interstitial H near the interface of amorphous HfO2 on amorphous In2O3, 0.9 Å into the amorphous In2O3 from interface 1, bonded to 1 O at charge +1, bonded to 1 In at charge -1 / HISS (remark: one site in one model; shallow levels aren't counted) / charge state stable throughout the band gap of amorphous In2O3: 1 e